First-principles data

Within r²SCAN, HfPd12Sn3 in P4/mmm is found to have a volume-normalized absorption cross section of a small nanosphere in water (400–700 nm) of 13 μm²/μm³ and a volume-normalized absorption cross section of a small nanosphere in water (700–1350 nm) of 2.9 μm²/μm³.
monoclinic Ba2 Bi1 Cu2 S5 in C2/m was studied in r²SCAN, where its plasma energy equals 1.32 eV, its √⟨v_F²⟩ equals 1.93 ×10⁵ m/s, its figure of merit ρ0λ equals 56.9 ×10⁻¹⁶ Ω m², its minimum plasma energy ħω_p equals 0.43 eV, its maximum Drude plasma frequency equals 2.04 eV and its product of resistivity and electron mean free path along the most favourable axis equals 24.5 ×10⁻¹⁶ Ω m².
Within r²SCAN, orthorhombic Ag1 In5 La6 in Cmmm is found to have a volume-normalized absorption cross section of a small nanosphere in water (400–700 nm) of 19 μm²/μm³ and a volume-normalized absorption cross section of a small nanosphere in water (700–1350 nm) of 4.6 μm²/μm³.
orthorhombic ordered Hf0.5Zr0.5Si in Amm2 was studied in r²SCAN, where its K0 equals 155 GPa.
fergusonite ErNbO4 was studied in r²SCAN (remark: 4f levels left out), where its calculated energy band gap equals 4.1 eV.
Within r²SCAN, hexagonal La2 Ni1 P2 Pd1 in P-6m2 is found to have a partial DOS of La 5d states at EF per eV and La atom of 0.45, a partial DOS of La 4f states at EF per eV and La atom of 0.036, a partial DOS of Ni 3d states at EF per eV and Ni atom of 0.10, a partial DOS of Pd 4d states at EF per eV and Pd atom of 0.13 and a partial DOS of P 3p states at EF per eV and P atom of 0.12.
In the lab, B6 P1 (R-3m) shows a refractive index of 2.8 (at 589 nm, in the basal plane, 300 K). rhombohedral B6 P1 in R-3m was studied in r²SCAN shifted to the HSE06 gap, where its RI at 589 nm (polarization ⊥ c) equals 2.72 and its refractive index along the c axis at 589 nm equals 2.77.
Within r²SCAN, orthorhombic As1 Ca2 Pd2 in Immm is found to have a ΔHf of -0.9 eV/atom.
tetragonal B2 C1 Ho1 Ni2 in I4/mmm was studied in r²SCAN, where its wavelength of the reflectance dip equals 500 nm and its reflectance at the dip equals 47 %.
monoclinic C1 Ce6 O5 in C2/m was studied in r²SCAN, where its shortest Ce–O bond length equals 2.49 Å and its shortest Ce–C bond length equals 2.53 Å.
tetragonal As1 Sc4 Se3 in I4/mmm was studied in r²SCAN, where its occupation n_4p per Se atom equals 4.8 and its DOS-weighted average of E − EF over occupied Se 4p states equals -5.20 eV.
Mg14MnSn in Amm2 was studied in r²SCAN, where its partial DOS of Mn 3d states at EF per eV and Mn atom equals 0.59, its partial DOS of Sn 5s states at EF per eV and Sn atom equals 0.044 and its partial DOS of Sn 5p states at EF per eV and Sn atom equals 0.39.
Sr3AuSn3 in C2/m was studied in r²SCAN, where its occupation n_5d per Au atom equals 9.7, its DOS-weighted average of E − EF over occupied Au 5d states equals -4.53 eV, its occupation n_5s per Sn atom equals 1.6, its DOS-weighted average of E − EF over occupied Sn 5s states equals -7.20 eV, its occupation n_5p per Sn atom equals 3.6 and its DOS-weighted average of E − EF over occupied Sn 5p states equals -1.91 eV.
Within HSE, monoclinic C2 Ce1 O6 Rb1 in C2/c is found to have a maximum absolute local magnetic moment on Ce (atomic-sphere integration) of 0.95 Bohr magnetons.
tetragonal Au1 Ca1 Mg1 in I4/mmm was studied in r²SCAN, where its lightness (L*) equals 91, its a* equals -3, its yellowness (b*) equals 5 and its metric chroma C*ab equals 6.
Within r²SCAN, TaFe4Cu in F-43m is found to have an occupation n_5d per Ta atom of 4.2, a DOS-weighted average of E − EF over occupied Ta 5d states of -2.58 eV, an occupation n_3d per Fe atom of 6.8, a DOS-weighted average of E − EF over occupied Fe 3d states of -2.42 eV, an occupation n_3d per Cu atom of 9.7 and a DOS-weighted average of E − EF over occupied Cu 3d states of -3.00 eV.
monoclinic C27H18Br2 in C2 was studied in r²SCAN+rVV10, where its hole effective mass along the b axis equals 7.4 mₑ and its hole band mass in a direction inclined at 7° to [001] equals 23 mₑ.
Within r²SCAN, tetragonal N1 Nb2 Zr1 in P4/nmm is found to have a volume-normalized absorption cross section of a small nanosphere in water (400–700 nm) of 18 μm²/μm³ and a volume-normalized absorption cross section of a small nanosphere in water (700–1350 nm) of 3.8 μm²/μm³.
Within r²SCAN, tetragonal Bi1 Pd6 Sn1 in P4/mmm is found to have a hyperbolic bandwidth of 0.00 eV and a ⟨ε2^inter⟩ (800–2500 nm) of 36.
Within r²SCAN, monoclinic Bi1 Ga3 In1 in C2/m is found to have a partial DOS of In 5s states at EF per eV and In atom of 0.084, a partial DOS of In 5p states at EF per eV and In atom of 0.31, a partial DOS of Ga 4s states at EF per eV and Ga atom of 0.065, a partial DOS of Ga 4p states at EF per eV and Ga atom of 0.27, a partial DOS of Bi 6s states at EF per eV and Bi atom of 0.038 and a partial DOS of Bi 6p states at EF per eV and Bi atom of 0.37.
cubic ordered Rb0.25Li0.75CdF3 in Im-3 was studied in r²SCAN, where its shortest Li–F bond length equals 1.97 Å, its shortest Cd–F bond length equals 2.23 Å and its shortest Rb–F bond length equals 2.96 Å.
orthorhombic B1 Rh6 Zn5 in Immm was studied in r²SCAN, where its electric field gradient Vzz at B equals 0.44 ×10²¹ V/m², its EFG asymmetry parameter η at the B site equals 0.76, its modulus of the boron nuclear quadrupole coupling e²Qq/h equals 0.433 MHz and its highest ν_NQR(B) equals 0.236 MHz.
Within r²SCAN+SOC, trigonal ordered Mg0.5Zn0.5Se0.5S0.5 in P3m1 is found to have a SOC-corrected r2SCAN band gap of 2.47 eV.
cubic As1 Pd1 S1 in P213 was studied in r²SCAN, where its shear modulus of elasticity equals 41.1 GPa, its Young's modulus E equals 109 GPa, its Poisson coefficient equals 0.33, its crystal density equals 6.59 g/cm³, its bulk modulus of elasticity equals 110 GPa and its universal anisotropic index equals 0.14.
Within r²SCAN, Sc3Au3Sb4 in I-43d is found to have a shortest Au–Sb bond length of 2.73 Å and a shortest Sc–Au bond length of 2.95 Å.
orthorhombic Ag1 Hg2 N1 O5 in Pnma was studied in r²SCAN+rVV10, where its ΔHf equals -0.4 eV/atom.
LaCuAlSi2 in I-4m2 was studied in r²SCAN, where its partial DOS of La 5d states at EF per eV and La atom equals 0.58, its partial DOS of La 4f states at EF per eV and La atom equals 0.14, its partial DOS of Cu 3d states at EF per eV and Cu atom equals 0.15, its partial DOS of Al 3p states at EF per eV and Al atom equals 0.16 and its partial DOS of Si 3p states at EF per eV and Si atom equals 0.28.
cubic Co2 Ga1 Mg3 in Fd-3m was studied in r²SCAN, where its magnetic moment per atom equals 0.2 μB per atom.
Within r²SCAN, K3Gd(BO3)2 in Pnnm is found to have a valence band edge splitting ΔEv between spin channels of 0.00 eV and a fully spin-polarised energy range at the bottom of the conduction band of 0.05 eV.
monoclinic As1 Br4 Ra4 in C2/m was studied in r²SCAN+rVV10, where its D(EF) equals 0.42 per eV per atom.
monoclinic Li3 Ra1 Sb2 in C2/m was studied in r²SCAN+rVV10, where its electric field gradient Vzz at Ra equals -4.51 ×10²¹ V/m² and its EFG asymmetry parameter η at the Ra site equals 0.89.
Within r²SCAN, LaScAu4 in P4/mmm is found to have a ρλ along the worst axis of 16.9 ×10⁻¹⁶ Ω m².